DFT results

With GW (G0W0@LDA), we obtain for cubic Cl3CsGe (Pm-3m) a calculated bandgap energy of 1.87 eV. With PBEsol, we obtain for PbZn3Se2Te2 (Cm) (+2.4% biaxial strain in the (010) plane, other dimensions held) a ΔE vs. the undeformed cell of 8.353 meV atom⁻¹ and an average of the two in-plane principal stresses (tension taken as positive) of 2.040 GPa. With SCAN, we obtain for ZnGaAlO4 (R3m) (+3.38% shear strain between [11-20] and [1-100]) a calculated bandgap energy of 2.37 eV. Calculations on titanium vanadium nitride (TiV2N3) (I4/mmm) with PBEsol yield a V/N of 8.8 Å³/atom. Calculations on tin platinum selenide (Sn4PtSe10) (P-3m1) (uniaxial strain ε = +3% along [11-20]) with r2SCAN+rVV10 yield a V/N of 25.5 Å³/atom. Calculations on TiAl2 (P-3m1) with PBEsol yield a density of 3.458 g/cc, a mean nearest-neighbour (NN) spacing of 2.815 Å, a lattice constant a of 2.861 Å, a unit-cell parameter c of 6.900 Å and an average nearest-neighbor distance at the 6-coordinate Ti site of 2.815 Å. As measured, TiAl2 (I41/amd) has a density of 3.512 g/cm³ (X-ray density). Calculations on CdZn11 intermetallic (Pmm2) with SevenNet-0 (machine-learned potential) yield a minimum optical phonon frequency ω_min at the Γ point (imaginary modes negative) of 23.17 1/cm. Calculations on PtS2Se6W3 (P3m1) with GFN1-xTB (tight binding) yield a minimum optical phonon frequency ω_min at the Γ point (imaginary modes negative) of -38.44 1/cm. With LDA, we obtain for PbLa2SnO6 (R3) a calculated bandgap energy of 2.55 eV. Calculations on magnesium zinc oxide (MgZn4O5) (P3m1) (ordered, space group P3m1, 10% unlike pairs) with PBEsol yield a V/N of 11.9 Å³/atom. Calculations on CsAu intermetallic (Pm-3m) with HSE06+D3(BJ) yield a calculated bandgap energy of 1.05 eV. Experiment gives CsAu (Pm-3m) an optical gap of 2.5 eV (strong excitonic absorption threshold, weaker absorption at lower energies, optical absorption). Calculations on In2AlAsSb2 (P3m1) (+3% biaxial strain in the (0001) plane, other dimensions held) with PBEsol yield a ΔE vs. the undeformed cell of 19.22 meV atom⁻¹ and an average of the two in-plane principal stresses (tension taken as positive) of 3.132 GPa. With PBE, we obtain for CsNi3Sn3 (Pmmn) a calculated E_g sampled on the k-grid (possibly larger than the full-zone gap, set to 0 when less than 0.1 eV) of 0.00 eV. With PBE, we obtain for calcium cadmium germanide (CaCdGe) (P-62m) (using the CaCdPb cell parameters) (remark: doubtful) a N(E) within ~0.2 eV of E_F of 0.191 states/eV per atom. Calculations on lanthanum iron silicide (LaFeSi) (P4/nmm) (under 5 GPa pressure) with PBEsol yield a calculated bandgap energy of 0.00 eV. Calculations on zinc mercury sulfide (Zn5HgS6) (P3m1) with SevenNet-0 (machine-learned potential) yield a Hill-averaged shear modulus G_H of 26.35 GPa, an aggregate Young's modulus Y (VRH) of 69.74 GPa, a c11 of 106.5 GPa, a c12 of 47.66 GPa, a c13 of 41.13 GPa and a c33 of 118.5 GPa. Calculations on KBBF (BBe2F2KO3) (R32) (biaxial ε_∥ = -0.75%, (0001) plane) with r²SCAN yield a CBM effective mass of 0.59 m₀. With PBEsol, we obtain for lanthanum aluminum zirconium oxide (LaAlZrO5) (Amm2) (under 6 GPa pressure) a CBM effective mass of 0.58 m₀. With MACE-MPA-0 (machine-learned potential), we obtain for a sheet of GeS (using the GeSe cell parameters) (remark: doubtful: it relaxed to a cell whose proportions differ from the given one's by over 8%; without LO-TO splitting) a highest Γ-point phonon frequency of 310 1/cm. Calculations on Ga2AlPAs2 (Imm2) (+1% biaxial strain in the (001) plane) with PBE yield a distance from phosphorus to the furthest atom in its first coordination sphere of 2.413 Å and a relative change in the (001) interplanar spacing of -0.892 %. With r²SCAN, we obtain for Au2CuSn3 intermetallic (Cm) (biaxial ε_∥ = -1%, (010) plane) (remark: doubtful) a N(E) within ~0.4 eV of E_F of 0.354 states/eV per atom. With r²SCAN, we obtain for Cl3I3Rb2Te (R3m) a calculated lowest direct bandgap of 2.311 eV. Calculations on gallium aluminum antimonide (GaAlSb2) (R3m) with PBEsol (remark: without LO-TO splitting) yield a highest Γ-point phonon frequency of 317 1/cm. Calculations on C4GeSi4Sn (Imm2) (+2% biaxial strain parallel to (001), zero out-of-plane strain) with PBE yield a mean nearest-neighbour (NN) spacing of 2.016 Å, a min. C–1NN distance of 1.893 Å and a distance from carbon to the furthest atom in its first coordination sphere of 1.980 Å.